Simulation summary

Crystal, Symmetry, Case, expt., Theory, Remark, Result
copper magnesium oxide (CuMg₄O₅), "C2/m, monoclinic", -, -, r2SCAN+U, -, volume per atom 9 Å³ per atom
Hf3TiGe7TcF32, P1, (2-12) surface, -, r2SCAN+rVV10, may be polar, surface energy σ 0.3 J/m²
AsTe₃, "P321, trigonal", -, -, r2SCAN+rVV10, -, magnetic moment 0.0 μB/atom
intermetallic La₃SmNi₄, "P3m1, trigonal", -, -, r²SCAN, -, ΔHf -0.2 eV/atom
thallium copper protactinium fluoride (Tl₁₁CuPa₄F₃₂), "Pm, monoclinic", (010) surface plane, -, r²SCAN, -, surface energy σ 0.2 J/m²
W₆Cu₆BiBa₁₁O₃₆, "P1, triclinic", -, -, r2SCAN+U, -, ΔHf -2.4 eV/atom
Ta₂Te₂O₁₁, "P2₁/c, monoclinic", -, -, r²SCAN, -, ΔHf -1.9 eV/atom
neodymium copper antimonide (Nd₄Cu₃Sb₈), "P4̄2m, tetragonal", -, -, r²SCAN, -, volume per atom 25 Å³ per atom
Zn₄TeSeS₂, "I4̄, tetragonal", P substitutional on S (P_{S}), -, "the study of a defect (r2SCAN, against HSE06's band edges)", -, "E_form (mid-gap Fermi level, growth conditions favoring the defect) 0.32 eV"
NaAlSnP2, Pnma, (001) surface, -, r2SCAN+rVV10, -, IP 2.4 eV
actinium iodide (AcI₃), "P6₃/m, hexagonal", (101̄0) surface plane, -, r2SCAN+rVV10, -, IP 6.7 eV
barium tin oxide (Ba₄Sn₃O₁₀), "C2/c, monoclinic", -, -, r²SCAN, -, ΔHf -2.3 eV/atom
magnesium oxide (MgO), "P6₃/mmc, hexagonal", -, "MgO (Fm-3m): Young's modulus = 303.4 GPa (ceramic); MgO (rock salt, Fm-3m): shear modulus = 130 GPa (293 K)", r²SCAN, -, G 98 GPa; E 244 GPa
zirconium tantalum nitride (ZrTaN₂), "R3̄m, rhombohedral", -, -, r²SCAN, -, magnetic moment 0.0 μB/atom
CaAl3, R-3m, (11-26) surface, -, r²SCAN, -, surface energy σ 0.9 J/m²
Ca9Nb2O9, I4/mmm, -, -, r²SCAN, -, calculated Eg 0.0 eV
thorium aluminum carbide (Th₃Al₂C), "I4/mmm, tetragonal", -, -, r²SCAN, -, calculated density 8.47 g/cm³; E_compound − E_competing phases 352 meV/atom; cohesive energy 5.48 eV/atom; DOS at EF 0.85 per eV per atom
yttrium indium selenide (Y₃InSe₆), "Cmc2₁, orthorhombic", -, -, DD-r2SCANH with spin-orbit coupling, -, calculated Eg 2.6 eV
rubidium iron oxide (RbFeO₃), "Pnma, orthorhombic", -, -, r²SCAN, -, G 15 GPa; E 38 GPa
Ta2TcB2, Pnnm, -, -, r²SCAN, -, magnetic moment 0.0 μB/atom
titanium molybdenum carbide (TiMo₃C₃), "Pm3̄m, cubic", -, -, r²SCAN, -, ΔHf -0.3 eV/atom
Cr4Nb9S16, C2, -, -, HSE, -, calculated Eg 0.3 eV
Ag₃Po₂, "P2₁/m, monoclinic", -, -, r²SCAN, -, calculated density 9.27 g/cm³; E_compound − E_competing phases 9 meV/atom; cohesive energy 2.59 eV/atom; DOS at EF 0.38 per eV per atom
CuRb₁₇C₁₈O₁₈N₁₈, "C2, monoclinic", -, -, r²SCAN, -, magnetic moment 0.0 μB/atom